DFT results

When scandium chloride(0001) surface [R-3] is calculated with band alignment (HSE06, as a correction to r2SCAN+rVV10), the margin for making hydrogen at pH 7 by HSE06 is 0.28 eV, the margin for making oxygen at pH 7 by HSE06 is 3.65 eV and the limiting margin for splitting neutral water by HSE06 at the most stable face is 0.28 eV. We ran band alignment (HSE06, as a correction to r2SCAN+rVV10) on BiCdSe2Br(1 0 1) surface [Pnma] and found that its margin for making hydrogen at pH 7 by HSE06 is -0.26 eV, its margin for making oxygen at pH 7 by HSE06 is 1.23 eV and its limiting margin for splitting neutral water by HSE06 at the most stable face is -0.26 eV. When CuPt-ordered GaAlAs2(01-18) surface is calculated with band alignment (HSE06, as a correction to r2SCAN+rVV10), the margin for making hydrogen at pH 7 by HSE06 is 0.27 eV, the margin for making oxygen at pH 7 by HSE06 is 0.28 eV and the limiting margin for splitting neutral water by HSE06 at the most stable face is 0.27 eV. We ran band alignment (HSE06, as a correction to r2SCAN+rVV10) on Cu2AlBSe4(1 0 1) surface [I-4] and found that its margin for making hydrogen at pH 7 by HSE06 is 0.91 eV, its margin for making oxygen at pH 7 by HSE06 is 0.50 eV and its limiting margin for splitting neutral water by HSE06 at the most stable face is 0.50 eV. We ran band alignment (HSE06, as a correction to r2SCAN+rVV10) on MgHg4Te5(1 0 0) surface [I-4m2] (against: water) and found that its margin for making hydrogen at pH 7 by HSE06 is -0.70 eV, its margin for making oxygen at pH 7 by HSE06 is 0.07 eV and its limiting margin for splitting neutral water by HSE06 is -0.70 eV. When CsKSn2O3(0001) surface [R-3m] is calculated with band alignment (HSE06, as a correction to r2SCAN+rVV10) (remark: the crystal distorts in a learned potential), the margin for making hydrogen at pH 7 by HSE06 is 3.03 eV, the margin for making oxygen at pH 7 by HSE06 is -2.61 eV and the limiting margin for splitting neutral water by HSE06 at the most stable face is -2.61 eV. When Ga4SnSb2Te(1 1 0) surface [I-42m] is calculated with band alignment (HSE06, as a correction to r2SCAN+rVV10), the margin for making hydrogen at pH 7 by HSE06 is 0.04 eV, the margin for making oxygen at pH 7 by HSE06 is -0.50 eV and the limiting margin for splitting neutral water by HSE06 at the most stable face is -0.50 eV. We ran band alignment (HSE06, as a correction to r2SCAN+rVV10) on CdInSbTe(01-18) surface [R3m] and found that its margin for making hydrogen at pH 7 by HSE06 is -0.10 eV, its margin for making oxygen at pH 7 by HSE06 is -0.12 eV and its limiting margin for splitting neutral water by HSE06 at the most stable face is -0.12 eV. We ran band alignment (HSE06, as a correction to r2SCAN+rVV10) on LaHBr2(0001) surface [P6_3/mmc] and found that its margin for making hydrogen at pH 7 by HSE06 is 1.24 eV, its margin for making oxygen at pH 7 by HSE06 is 2.43 eV and its limiting margin for splitting neutral water by HSE06 at the most stable face is 1.24 eV. When AgMgGaTe3(1 1 0) surface [P-4] (against: water) is calculated with band alignment (HSE06, as a correction to r2SCAN+rVV10), the margin for making hydrogen at pH 7 by HSE06 is -0.02 eV, the margin for making oxygen at pH 7 by HSE06 is 0.37 eV and the limiting margin for splitting neutral water by HSE06 at the most stable face is -0.02 eV. We ran band alignment (HSE06, as a correction to r2SCAN+rVV10) on Be2Ge2AsP3(1 1 -1) surface [C2] (remark: about 0.3 eV more on a face of like energy) and found that its margin for making hydrogen at pH 7 by HSE06 is -0.13 eV. When CdGaSbS(11-20) surface [R3m] is calculated with band alignment (HSE06, as a correction to r2SCAN+rVV10), the margin for making hydrogen at pH 7 by HSE06 is -0.10 eV, the margin for making oxygen at pH 7 by HSE06 is -0.23 eV and the limiting margin for splitting neutral water by HSE06 at the most stable face is -0.23 eV. When the (100) surface of RuGe [P213] is calculated with band alignment (HSE06, as a correction to r2SCAN+rVV10) (remark: about 0.4 eV less on a face of like energy), the margin for making hydrogen at pH 7 by HSE06 is 0.08 eV. We ran band alignment (HSE06, as a correction to r2SCAN+rVV10) on CuCd2GaTe4(1 1 0) surface [I-42m] and found that its margin for making hydrogen at pH 7 by HSE06 is -0.06 eV, its margin for making oxygen at pH 7 by HSE06 is 0.16 eV and its limiting margin for splitting neutral water by HSE06 at the most stable face is -0.06 eV. We ran band alignment (HSE06, as a correction to r2SCAN+rVV10) on ZnGa2GeN4(1 1 0) surface [Pmn2_1] (against: water) and found that its margin for making hydrogen at pH 7 by HSE06 is 0.78 eV, its margin for making oxygen at pH 7 by HSE06 is 1.22 eV and its limiting margin for splitting neutral water by HSE06 at the most stable face is 0.78 eV. We ran band alignment (HSE06, as a correction to r2SCAN+rVV10) on Mo2TeSe3(0001) surface [P3m1] (remark: edges about 0.4 eV deeper on a face of like energy) and found that its margin for making hydrogen at pH 7 by HSE06 is 0.21 eV, its margin for making oxygen at pH 7 by HSE06 is -0.51 eV and its limiting margin for splitting neutral water by HSE06 at the most stable face is -0.51 eV. We ran band alignment (HSE06, as a correction to r2SCAN) on tin(IV) selenate(0001) surface [P-3] (against: water) and found that its margin for making hydrogen at pH 7 by HSE06 is -2.50 eV, its margin for making oxygen at pH 7 by HSE06 is 5.26 eV and its limiting margin for splitting neutral water by HSE06 is -2.50 eV. We ran band alignment (HSE06, as a correction to r2SCAN+rVV10) on silver aluminum telluride(1 1 0) surface [I-42d] and found that its margin for making hydrogen at pH 7 by HSE06 is 0.70 eV, its margin for making oxygen at pH 7 by HSE06 is 0.38 eV and its limiting margin for splitting neutral water by HSE06 at the most stable face is 0.38 eV. When Sb8Se3S9(0 0 1) surface [P-1] is calculated with band alignment (HSE06, as a correction to r2SCAN+rVV10), the margin for making hydrogen at pH 7 by HSE06 is 0.13 eV, the margin for making oxygen at pH 7 by HSE06 is 0.26 eV and the limiting margin for splitting neutral water by HSE06 at the most stable face is 0.13 eV. When K2CdO2(1 0 0) surface [Pbcn] is calculated with band alignment (HSE06, as a correction to r2SCAN+rVV10), the margin for making hydrogen at pH 7 by HSE06 is 3.08 eV, the margin for making oxygen at pH 7 by HSE06 is -1.52 eV and the limiting margin for splitting neutral water by HSE06 at the most stable face is -1.52 eV. We ran band alignment (HSE06, as a correction to r2SCAN+rVV10) on lithium magnesium orthosilicate(0 1 0) surface [Pc] (atoms: as cut, against: water) and found that its margin for making hydrogen at pH 7 by HSE06 is 4.68 eV, its margin for making oxygen at pH 7 by HSE06 is 1.05 eV and its limiting margin for splitting neutral water by HSE06 is 1.05 eV. When CdAlAsSe(0 1 0) surface [Pca2_1] (against: water) is calculated with band alignment (HSE06, as a correction to r2SCAN+rVV10), the margin for making hydrogen at pH 7 by HSE06 is 0.64 eV, the margin for making oxygen at pH 7 by HSE06 is 0.39 eV and the limiting margin for splitting neutral water by HSE06 at the most stable face is 0.39 eV. We ran band alignment (HSE06, as a correction to r2SCAN+rVV10) on the (110) surface of ZnTe [F-43m] (atoms: as cut, against: water) and found that its margin for making hydrogen at pH 7 by HSE06 is 1.22 eV, its margin for making oxygen at pH 7 by HSE06 is -0.02 eV and its limiting margin for splitting neutral water by HSE06 is -0.02 eV. When Na3Ca3AlSb4(10-10) surface [P6_3mc] is calculated with band alignment (HSE06, as a correction to r2SCAN+rVV10), the margin for making hydrogen at pH 7 by HSE06 is 2.16 eV, the margin for making oxygen at pH 7 by HSE06 is -2.54 eV and the limiting margin for splitting neutral water by HSE06 at the most stable face is -2.54 eV. We ran band alignment (HSE06, as a correction to r2SCAN+rVV10) on lithium aluminum telluride(1 0 1) surface [I-42d] (remark: from the mean of two faces 0.9 eV apart; about 0.3 eV less on a face of like energy) and found that its margin for making hydrogen at pH 7 by HSE06 is 1.26 eV.